First-principles data

We ran RPBE ΔSCF on r2SCAN+rVV10 geometries on a C atom (bonded to 3 H and N; one of 4 alike) of intact adsorbed SiMe2(NMe2)2 on adsorbate-free Ru (0001) facet (coverage 0.99 × 10¹⁴ cm⁻²) (remark: its lab check passed, but had no case like this) and found that its C 1s core-electron binding energy (CEBE) from E_F on a scale anchored to one measured line is 285.69 eV.

We ran r2SCAN+rVV10 on SiH2(NHtBu)2 adsorbed on bare anatase TiO2(101) (associative (non-dissociative) adsorption at 0.52 nm⁻²) (remark: not checked against measurements; at best metastable, as a reacted form is lower in r2SCAN+rVV10) and found that its adsorption energy E_ads (negative = exothermic) is -1.51 eV.

We ran r2SCAN ΔSCF on r2SCAN+rVV10 geometries on a Cl atom (in Cl2Si; bonded to Si) of reacted Si2Cl6 (split into Cl2Si (on Ir), Cl3Si (on Ir) and Cl (on Ir)) on bare Ir(111) (coverage 0.98 per nm²) (remark: its lab check passed, but had no case like this; other products may be lower) and found that its Cl 2p3/2 core-electron binding energy (CEBE) from E_F on a scale anchored to one measured line is 198.83 eV.

When Pd3Si (space group Pnma) (r2SCAN structure, axes c < a < b) is calculated with hybrid DFT (HSE06), the G/A (ballistic) across (111) is 0.245 ×10¹⁵ S/m².

When the reaction Ti(CH3)Cl3(g) + 7/2 SiH4(g) → TiSi2(s) + 3/2 SiCl2(g) + 13/2 H2(g) + CH4(g) is calculated with ωB97M(2) with measured sublimation enthalpies and rev-vdW-DF2's formation energy of the solid (remark: the same calculation in ωB97M-V missed its lab check), the Δ_rH(298 K) is 0.29 eV.

When Mg and Hf co-doped wurtzite Al0.67Sc0.33N (4.17% and 4.17% of cation sites, respectively) (zero external stress, random alloy modelled by one Al28Sc16Hf2Mg2N48 SQS) is calculated with r2SCAN+rVV10 (remark: the same calculation in HSE06 missed its lab check), the calculated bandgap energy (counting any defect levels) is 3.43 eV.

When a Ga atom (bonded to 4 O; 3.12 Å from the defect) at an O vacancy holding two H (charge 0; as two H on metals; the missing O was bonded to 1 In, 1 Ga and 1 Zn; nearest metals Ga at 1.9 Å, Zn at 2.3 Å, In at 2.5 Å, Ga at 2.8 Å and Ga at 3.1 Å) in amorphous InGaZnO4 is calculated with DFT (r2SCAN) (remark: not checked against measurements; a learned potential made the glass; includes a lasting rearrangement of the glass; with the core hole its sign may differ), the ΔE_B(Ga 1s, initial state) with respect to the pristine-film Ga average is 0.27 eV and the initial-state chemical shift of the Ga 1s XPS binding energy from the same atom's defect-free value is 0.18 eV.

When an O atom (neighbours Ga at 1.84 Å (which has 4 O), Ga at 1.86 Å (4 O), Zn at 1.99 Å (4 O); 2.53 Å from the defect) at an O vacancy holding one H (charge -1; as H on metal; the missing O was bonded to 3 Ga and 1 Zn; nearest metals Ga at 2.0 Å, Ga at 2.2 Å, Ga at 2.4 Å, Zn at 2.4 Å and Ga at 3.0 Å) in amorphous In-Ga-Zn oxide (In:Ga:Zn = 1:3:2) is calculated with LAK on r2SCAN geometries (remark: such values missed their lab check; a learned potential made the glass; it may ionize in a larger cell; metals trap two of the electrons, and in HSE06 such forms are almost never as stable as charge +1; includes a lasting rearrangement of the glass), the nuclear quadrupole coupling constant C_Q of ¹⁷O is 5.07 MHz and the quadrupole asymmetry parameter η is 0.40.

When a Zn atom (neighbours O at 1.89, 1.94 and 1.97 Å; H at 1.75 and 1.83 Å; nearest metal Ga at 2.73 Å; 1.75 Å from the defect) at an O vacancy holding two H (charge +1; as two H on metals; the missing O was bonded to 2 Ga and 1 Zn; nearest metals Zn at 1.8 Å, Ga at 1.9 Å, Ga at 2.2 Å, Ga at 3.0 Å and Ga at 3.3 Å) in amorphous Ga-Zn oxide (Ga:Zn = 2:1) is calculated with LAK on r2SCAN geometries (remark: a learned potential made the glass; the structure isn't a minimum in HSE06; the isotropic part lacks core polarization; this form is never the stable one in HSE06), the contact hyperfine coupling to the Zn-67 nucleus is -42.5 MHz, the smallest-magnitude principal value of the ⁶⁷Zn hyperfine tensor is -27.1 MHz, the intermediate-magnitude principal value of the ⁶⁷Zn hyperfine tensor is -46.3 MHz and the ⁶⁷Zn HFC tensor principal value of greatest magnitude is -54.1 MHz.

We ran HSE06 ΔSCF on r2SCAN geometries on an O atom (neighbours Ga at 1.83 Å (which has 4 O), Zn at 1.92 Å (4 O), In at 2.17 Å (5 O), In at 2.63 Å (6 O); 2.9 Å from the defect) at an O vacancy (charge +2; the missing O was bonded to 2 In and 1 Ga; nearest metals In at 2.3 Å, Ga at 2.4 Å, In at 2.4 Å, In at 2.7 Å and Ga at 3.5 Å) in a-InGaZnO (In:Ga:Zn = 2:1:1) (remark: not checked against measurements; a learned potential made the glass; includes a lasting rearrangement of the glass; without the cell's charged background, about 0.2 eV higher per unit of positive charge) and found that its O 1s core-level binding energy shift relative to the O average in the defect-free film is 0.54 eV.

We ran rev-vdW-DF2 on the surface reaction CH4* → CH3* + H* on the Si-terminated MnP-type RhSi(011) surface (axes b < a < c) (remark: this method missed its lab check) and found that its forward activation barrier from the adsorbed reactant is 1.15 eV and its transition-state level on the energy profile, with the gas-phase reactant as zero is 1.00 eV.

We ran DFT (r2SCAN) on a La interstitial (La_{i}) in Si2N2O (space group Cmc2_1) (minimum-energy geometry along the jump path) (remark: not checked against measurements) and found that its lowest eigenvalue of the elastic dipole tensor in charge state +3, with the Fermi level at the VBM (positive for lattice expansion) is -0.7 eV, its intermediate principal value of the force dipole tensor (elastic dipole, positive for dilation of the crystal) in the +3 charge state, E_F at the valence band top is 2.4 eV and its P_max(q = +3, E_F = E_VBM), largest eigenvalue of the elastic dipole tensor (positive = expansion) is 12.1 eV.

When gaseous WO(OiPr)2 (name: diisopropoxooxotungsten) is calculated with ωB97M-V//ωB97X-D3(BJ) (remark: not checked against measurements), the adiabatic electron affinity E_ea is 0.47 eV.

We ran harmonic transition-state theory on RPBE//rev-vdW-DF2 on the elementary step HCOO* + * → HCO* + O* on Cu(111) and found that its log10 of the forward rate coefficient in s⁻¹ at 200 °C is -10.8, its log10 of the forward rate coefficient in s⁻¹ at 300 °C is -6.7, its log10 of the forward rate coefficient in s⁻¹ at 400 °C is -3.9 and its log10 k_b (s⁻¹ per site, unit coverages) at 300 °C is 10.2.

We ran DFT (r2SCAN) on an O atom (bonded to 4 In at 2.18 to 2.30 Å) in a-InGaZnO (In:Ga:Zn = 3:1:1) (quenched sample no. 2, free of defects) (remark: such values missed their lab check; a learned potential made the glass) and found that its nuclear quadrupole coupling constant C_Q of ¹⁷O is 2.40 MHz and its quadrupole asymmetry parameter η is 0.33.

When gaseous GeMe3(NEt2) (name: (diethylamino)trimethylgermane) is calculated with binary-encounter-Bethe (BEB) theory on Hartree-Fock orbitals with an ωB97M-V threshold (remark: not checked against measurements), the total electron-impact ionization cross section at the peak is 25.2 Å² and the peak position of the electron-impact ionization cross section is 73 eV.

We ran r2SCAN+rVV10 on the Ru monomer on Ta(110) with a quarter of the first-layer atoms replaced by Sn (remark: this method missed its lab check on metal adatoms; the added element's arrangement is assumed) and found that its adsorption energy referenced to the isolated gas-phase atom (negative if bound) is -6.198 eV.

When MoO2Cl2 adsorbed on a full inhibitor layer of acetylacetone (enol) (bound by Hacac → C5H7O2* + ½ H2; 2.7 per nm²), less one molecule per cell, on bare (110) face of tungsten (1.48 nm² supercell, gas pressure 10 Pa) is calculated with transition-state theory on optB88-vdW//r2SCAN+rVV10 (remark: not checked against measurements; its electronic state is in doubt; with estimated vibrations), the log10 of the equilibrium site occupancy (fraction of sites) by the intact molecule at 400 °C, neglecting reactions is 0.0.

When polar orthorhombic (Pca21) Hf0.5Zr0.5O2 with Mg on 3.12% of the cation sites and compensating vacancies on 1.56% of the O sites (stress-free, one quasi-random Zr16Hf15MgO63 cell, uniform polarization reversal through the tetragonal structure) is calculated with r2SCAN+rVV10 (remark: this method missed its lab check; real films switch at far lower fields), the intrinsic E_c from the steepest slope of the path (forward) is 11.4 MV/cm and the ideal coercive field from the steepest point of the switching energy profile, backward is 10.3 MV/cm.

We ran harmonic transition-state theory on rev-vdW-DF2 on MoCl4(ads) → MoCl3(ads) + Cl(ads) on hexagonal MoSi2(10-11) (Si termination) (remark: this method missed its lab check on barriers; the surface itself rearranges; the barrier may be too low, as DFT didn't follow the whole path) and found that its log10 of the forward rate coefficient in s⁻¹ at 200 °C is 11.7, its log10 of the forward rate coefficient in s⁻¹ at 300 °C is 11.8, its log10 of the forward rate coefficient in s⁻¹ at 400 °C is 11.9, its log10 k_b (s⁻¹ per site, unit coverages) at 300 °C is 2.9 and its log₁₀ of the surface reaction probability per collision from the gas phase at 300 °C is 0.0.

We ran ωB97X-D3(BJ) on the reactant complex of the gas-phase oxidative addition Ir(acac) + HCl → IrH(acac)Cl (singlet; acac: acetylacetonate) and found that its Cl–H distance (bond broken in the reaction) is 1.29 Å, its Mayer bond order of the Cl–H bond broken in the reaction is 0.93, its r_Ir–Cl (bond formed during the reaction) is 2.35 Å, its Mayer bond order of the new Ir–Cl bond made by the reaction is 0.50, its r_Ir–H (bond formed during the reaction) is 2.80 Å and its Mayer bond order of the new Ir–H bond made by the reaction is 0.00.

When monoclinic β-Ga2O3 (C2/m) with 4.17% of the Ga atoms replaced by Ge (1.6×10²¹ cm⁻³) (neutral dopant in a periodic supercell, site coordinated by 4 O, undoped r2SCAN lattice parameters, C_s site symmetry, without SOC) is calculated with LAK on r2SCAN geometries (remark: not checked against measurements; another form is close in energy, and other methods may prefer it), the Ω_cell × rms electron–dopant matrix element M_kk′ for k and k′ 0.67 Å⁻¹ apart at 1.21 eV from the band edge is 66 eV Å³.

When the aqueous Ga(OH)2(H2O)-NHGa(OH)2(H2O) + NH3 reaction (Ga–N cleavage, GaN cluster model) (3 added explicit waters, c(etchant) = 1 mol/L, via initial addition of the new group to the metal) is calculated with ωB97M-V/SMD//B3LYP-D4 (remark: this method missed its lab check; the metal has fewer neighbors than in many solids, so may react far more easily than its film; the metal may hold too few waters; ωB97M-V's barriers on metals are below measured ones; forms with a further bridge, which can be much lower, were left out), the free energy of activation ΔG_act (25 °C, max. rise from reactants or any prior minimum) is 57.0 kJ/mol and the log₁₀(k_TST/s⁻¹) per bond (25 °C, [etchant] = 1 M) is 2.8.

When the intermediate in the aqueous cleavage of the Si-C bond of Si(OH)F2-CH3 (a cluster model of a low-k organosilicate) by acid hydrolysis with H3O⁺ (3 further explicit waters, etchant at 1 mol/L, associative path; at this point: adduct) is calculated with ωB97M-V/SMD//B3LYP-D4, the Wiberg bond index (WBI) for the Si-C bond to the departing group is 0.82, the partial charge on the central Si from IAO population analysis is 1.92 e and the IAO partial charge of the leaving carbon atom is -0.94 e.